DFT results

ZrSi2 (space group Cmcm), He(i) center, under 1 bar of He, if no compound forms by r2SCAN+rVV10 on rescaled r2SCAN geometries (remark: not checked against measurements) → log10 of the helium solubility (atoms per host atom) at 100 °C -49.8, log10 of the helium solubility (atoms per host atom) at 400 °C -30.7, log10 of the helium solubility (atoms per host atom) at 800 °C -21.9
W (space group Pm-3n), He(i) center, under 1 bar of He, if no compound forms by r2SCAN+rVV10 on rescaled r2SCAN geometries (remark: not checked against measurements) → log10 of the helium solubility (atoms per host atom) at 100 °C -83.8, log10 of the helium solubility (atoms per host atom) at 400 °C -48.9, log10 of the helium solubility (atoms per host atom) at 800 °C -32.7
Co (space group Fm-3m), He(i) center, ferromagnetic, under 1 bar of He, if no compound forms by RPBE (remark: not checked against measurements) → log10 of the helium solubility (atoms per host atom) at 100 °C -68.0, log10 of the helium solubility (atoms per host atom) at 400 °C -40.3, log10 of the helium solubility (atoms per host atom) at 800 °C -27.4
Al (space group Fm-3m), He(i) center, under 1 bar of He, if no compound forms by r2SCAN+rVV10 on rescaled r2SCAN geometries (remark: not checked against measurements) → log10 of the helium solubility (atoms per host atom) at 100 °C -58.0, log10 of the helium solubility (atoms per host atom) at 400 °C -34.6, log10 of the helium solubility (atoms per host atom) at 800 °C -23.7